DFT results

[vdW-DF3-opt1] orthorhombic V5Co intermetallic (space group Cmmm, no. 65): mean density of states in a window of roughly ±0.2 eV centred on E_F = 0.991 states/eV per atom
[HSE06+BSE] tetragonal Th4N4BrCl3 (space group I4mm, no. 107): n at 589 nm including e–h interaction = 2.419
[PBEsol] cubic magnesium zirconium oxide (Mg6ZrO8) (space group Fm-3m, no. 225): Poisson's ratio (Hill) = 0.215, longitudinal sound speed in the polycrystalline material = 8.164 km/s, shear sound speed (polycrystalline) = 4.917 km/s, elastic-constant Debye temperature T_D = 739.2 K
[SCAN+rVV10] tetragonal calcium iron silicide (CaFe2Si2) (space group I4/mmm, no. 139), -1% uniaxial strain along [100]: magnetic moment per atom = 0.78 μ_B/atom
[MACE-MPA-0 (machine-learned potential)] cubic Y3SiC (space group Pm-3m, no. 221): bulk modulus B_0 = 92 GPa
[MACE-MPA-0 (machine-learned potential)] rhombohedral AgLi4NBr2 (space group R-3m, no. 166): bulk modulus B_0 = 35 GPa
[r2SCAN] trigonal Al3P2As (space group P3m1, no. 156): length of lattice vector a = 3.917 angstrom, c = 9.596 angstrom, density = 2.837 g/cm^3, mean NN distance = 2.382 angstrom, smallest first-neighbour distance of aluminum = 2.369 angstrom, largest Al–ligand distance in the first coordination shell = 2.453 angstrom
[LDA] tetragonal gallium niobate (GaNbO4) (space group I-4, no. 82), -1% uniaxial strain along [110]: calculated band gap = 4.90 eV
[GLLB-SC] tetragonal Ga2GeSe (space group I-42d, no. 122): calculated smallest valence-to-conduction band gap at the same k-point = 0.814 eV
[AM05] trigonal scandium copper gallium oxide (ScCu2GaO4) (space group P-3m1, no. 164): heat of formation = -1.82 eV/atom
[HSE06] cubic Nb3Au intermetallic (space group Pm-3n, no. 223), +3% biaxial strain in the (111) plane, other dimensions held: calculated band gap = 0.00 eV; vs experiment: unstrained Nb3Au (A15, Pm-3n): band gap 0 eV (a metal, no gap)
[PBEsol] tetragonal NbCuZn2 intermetallic (space group P4/mmm, no. 123) (remark: without LO-TO splitting): highest-frequency Γ mode without LO–TO splitting = 237 1/cm
[r2SCAN+D3(BJ)] CaS2 (space group Cmcm): heat of formation = -1.56 eV/atom
[PET-OMat-S (machine-learned potential)] KAlF2Cl2 (space group P4/mmm): C44 = 24.05 GPa, Poisson's ratio (Hill) = 0.243, longitudinal sound speed in the polycrystalline material = 6.042 km/s, shear sound speed (polycrystalline) = 3.519 km/s, elastic-constant Debye temperature T_D = 436.4 K
[vdW-DF-cx] orthorhombic sulfuryl chloride (SO2Cl2) (space group Fdd2, no. 43), at 6 GPa (remark: without LO-TO splitting): highest-frequency Γ mode without LO–TO splitting = 1332 1/cm
[SevenNet-l3i5 (machine-learned potential)] rhombohedral PtNi intermetallic (space group R-3m, no. 166), +0.5% biaxial strain in the (11-20) plane (remark: without LO-TO splitting): highest-frequency Γ mode without LO–TO splitting = 261 1/cm